First-principles data

LaOs4B4 (space group P42/n) / DFT-r2SCAN / volume 12.9 Å^3/atom
calcium nickel oxide Ca<sub>4</sub>NiO<sub>5</sub> (space group R-3m, rhombohedral) / DFT-r2SCAN (remark: the magnetic order is undecided) / maximum magnetic moment on an individual atom 1.64 μB / μ<sub>0M</sub> 0.18 T / min(E<sub>non</sub>-FM) − E<sub>FM</sub> 0.0 meV per magnetic atom
Pd-Ga compound Pd<sub>7</sub>Ga<sub>2</sub> (space group C2/m, monoclinic) / DFT-PBE / modulus of rigidity (G) 31 GPa / Young's modulus E 88 GPa
HgBaAsF (space group P4/nmm, tetragonal) / DFT-r2SCAN / theoretical density 7.65 g/cm3 / decomposition energy ΔE<sub>d</sub> (compound minus competing phases) 26 meV/atom / energy of cohesion 3.48 eV atom⁻¹ / Fermi-level density of states 0.07 per eV per atom
K2NaAlH5 (space group Amm2) / DFT-r2SCAN / theoretical density 1.66 g/cm3 / decomposition energy ΔE<sub>d</sub> (compound minus competing phases) 29 meV/atom / energy of cohesion 2.29 eV atom⁻¹
CuLuOSe (space group P4/nmm, tetragonal) / DFT-HSE06 / net magnetic moment μ 0.00 μB per atom
lanthanum osmium platinum phosphide LaOsPtP<sub>2</sub> (space group P4/nmm, tetragonal) / DFT-r2SCAN / net magnetic moment μ 0.00 μB per atom
KBaNbSe4 (space group P21/m) / DFT-PBE / formation enthalpy -1.31 eV atom⁻¹